With MACE-MPA-0+D3(BJ) (machine-learned potential), we obtain for a 2D sheet of InSb<sub>2</sub>Se<sub>4</sub>Br (C2/m) (1 ML) a cleaving energy of 0.44 J/m². With DFT (PBEsol), we obtain for In<sub>2</sub>SbP (P-4m2) a V/N of 29.8 Å^3/atom. With DFT (PBEsol), we obtain for the (11-20) facet of PbCdTe<sub>2</sub> (R-3m) (8.8 Å thick) a conduction band minimum below the vacuum level of 4.24 eV. Calculations on a sheet of SrHfTe6 (Amm2) (1 layer) with PBE+D3(BJ) yield a mean nearest-neighbour (NN) spacing of 3.064 Å, a vertical height h between the lowest and highest atoms of 9.140 Å and an a of 4.309 Å. With r2SCAN meta-GGA, we obtain for ZrTiSi<sub>4</sub> (Pm) an a of 3.606 Å, a b lattice parameter of 3.611 Å, a unit-cell edge length c of 7.366 Å, a D<sub>calc</sub> of 4.490 g/cm3, a mean nearest-neighbour (NN) spacing of 2.530 Å and an average distance d<sub>avg</sub> from Zr to the 10 nearest atoms of 2.807 Å. With PET-OMAD-S (machine-learned potential), we obtain for the (110) facet of zinc-blende ZnS (F-43m) (3.9 Å thick) a γ<sub>surf</sub> of 0.42 J/m². With rigid-ion Morse (force field), we obtain for Li<sub>2</sub>SiGeO<sub>5</sub> (Cc) a V/N of 12.4 Å^3/atom. Calculations on the (001) facet of SrZnO<sub>2</sub> (Pnma) (5.6 Å thick) with vdW-DF-C09 yield an ionization potential (IP) of 5.16 eV. With PET-OMAD-S (machine-learned potential), we obtain for Lu3Pt3InSn2 (Amm2) a polycrystalline transverse sound velocity of 1.822 km s⁻¹ and a Debye temperature from elastic constants of 222.7 K. With DFT (PBE), we obtain for the (100) facet of Al<sub>3</sub>As<sub>2</sub>Sb (I-4m2) (6.3 Å thick) (remark: doubtful) a work function φ of 4.95 eV. Calculations on the (110) surface of SnSiC2 (I-42d) (10.1 Å film) with rev-vdW-DF2 yield a conduction band minimum below the vacuum level of 4.90 eV. With rev-vdW-DF2, we obtain for a neutral missing Mo atom (v<sub>Mo</sub>) (site 1 of 2) in Mo<sub>3</sub>SnS<sub>8</sub> (P-6m2) (36-atom simulation cell, with respect to the elemental phases) a formation energy of 5.83 eV. With DFT (PBE), we obtain for Mg substituting for Al (site 4 of 4) in GaAl4As3Sb2 (Cm) (1 in 12) an a of 7.246 Å, a b lattice parameter of 4.187 Å, a unit-cell edge length c of 17.48 Å, an average nearest-neighbor distance at the 4-coordinate dopant site of 2.665 Å and an atomic volume change ΔΩ/Ω<sub>0</sub> of 0.698 %. Calculations on a neutral Ti antisite on the vanadium site (Ti<sub>V</sub>) in TiVO<sub>3</sub> (R3c) (40-atom supercell) with r2SCAN meta-GGA (remark: not the ground state) yield a computed energy separation between the highest filled and lowest empty states of 0.000 eV. Calculations on SnPtSSe3 (P3m1) with r²SCAN+rVV10 yield a near-Fermi-level density of states (DOS, window half-width ≈ 0.4 eV) of 0.139 states/eV per atom. Calculations on SbFeO<sub>3</sub> (R3m) with DFT (PBE) yield an a of 5.680 Å and a unit-cell edge length c of 7.235 Å. Calculations on WS3 (P4/ncc) with rev-vdW-DF2 yield a computed VBM–CBM gap of 0.84 eV. Calculations on the (001) surface of diamond-cubic Ge (Fd-3m) (4.3 Å film, hydrogen-capped) with DFT (PBEsol) yield a computed VBM–CBM gap of 2.09 eV. With r2SCAN meta-GGA, we obtain for the (11-20) facet of α-Zr (6.4 Å thick) (remark: doubtful: the cell's symmetry or starting geometry may have kept it from a lower structure) a near-Fermi-level density of states (DOS, window half-width ≈ 0.4 eV) of 1.332 states/eV per atom. With SevenNet-l3i5+D3(BJ) (machine-learned potential), we obtain for the (100) surface of Mg2CdHg2S5 (I-4m2) (6.1 Å film) (remark: doubtful: the cells may differ in a second way, such as a distortion that only some of them made, so their differences needn't come from the stated change) a γ<sub>surf</sub> of 0.58 J/m². With DFT (PBEsol), we obtain for Ti2VW3N6 (Imm2) (remark: doubtful) a near-Fermi-level density of states (DOS, window half-width ≈ 0.4 eV) of 0.214 states/eV per atom. With PET-OMat-S (machine-learned potential), we obtain for a neutral missing N atom (v<sub>N</sub>) in ScGaN<sub>2</sub> (R-3m) (28-atom simulation cell, with respect to the elemental phases) a formation energy of 3.08 eV. With DFT-LDA, we obtain for a sheet of PbGa2GeTe2 (C2/m) (2 layers) a near-Fermi-level density of states (DOS, window half-width ≈ 0.2 eV) of 0.054 states/eV per atom. Calculations on In substituting for Mn in K6MnO4 (P63mc) (1 in 4) with DFT (PBEsol) (remark: doubtful: the moment doesn't fit the electron count, so bands are partly filled on this k-mesh) yield a net magnetic moment of the simulation cell (spin only) of 14.33 μ_B and a highest spin magnetic moment among all atomic sites of 3.582 μ_B.